{"compound": "amorphous La56Sr44 oxynitride with 23% N", "method": "r2SCAN with HSE06's shift", "remark": "a learned potential made the glass", "calculated Tauc gap [eV]": 2.68, "refractive index at 633 nm": 2.195}
{"compound": "melt-quenched amorphous Hf0.79Al0.12Si0.09O1.94", "method": "r2SCAN+rVV10", "remark": "a learned potential made the glass", "density [g/cm³]": 8.300, "Young's modulus [GPa]": 147, "mean coordination of the cations": 5.97, "mean bond length [Å]": 2.054, "formation energy [eV/atom]": -3.59}
{"compound": "amorphous Ge18Te49Se33", "method": "r2SCAN with HSE06's shift", "remark": "a learned potential made the glass", "refractive index at 1550 nm": 3.599}
{"compound": "melt-quenched amorphous Ge0.72Ti0.12Hf0.1Te0.06O2", "method": "r2SCAN with HSE06's shift", "remark": "a learned potential made the glass", "calculated Tauc gap [eV]": 4.77, "refractive index at 633 nm": 1.787}
{"compound": "melt-quenched amorphous silicon yttrium boron aluminum oxynitride (Y/(Si+Y+B+Al) = 0.19, B/(Si+Y+B+Al) = 0.18, Al/(Si+Y+B+Al) = 0.12, N/(N+O) = 0.18)", "method": "r2SCAN", "remark": "a learned potential made the glass", "static dielectric constant": 7.62}
{"compound": "melt-quenched amorphous Sn0.33Zn0.3Al0.23Ga0.14O1.51", "method": "r2SCAN with HSE06's shift", "remark": "a learned potential made the glass", "refractive index at 633 nm": 1.920}
{"compound": "melt-quenched amorphous hafnium zirconium aluminum silicon oxynitride (Zr/(Hf+Zr+Al+Si) = 0.29, Al/(Hf+Zr+Al+Si) = 0.2, Si/(Hf+Zr+Al+Si) = 0.16, N/(N+O) = 0.3)", "method": "r2SCAN", "remark": "a learned potential made the glass", "static dielectric constant": 17.2}
{"compound": "amorphous Ge31S69", "method": "r2SCAN+rVV10", "remark": "a learned potential made the glass", "density [g/cm³]": 2.618, "Young's modulus [GPa]": 14.3, "mean coordination": 2.62, "mean bond length [Å]": 2.225, "formation energy [eV/atom]": -0.270}